Calculated properties

near-interface V_O–H defect in the o-HfO2(100)/a-SiO2 stack, 0.7 Å from interface 1, on the orthorhombic HfO2 side by r²SCAN (remark: one site in one model; the passivant doesn't stay bonded at the defect; the defect moves or rebonds away from this site; its depth differs with its charge; the same calculation in HSE06 missed its lab check) → Et − EV (+3/+1, o-HfO2) 2.91 eV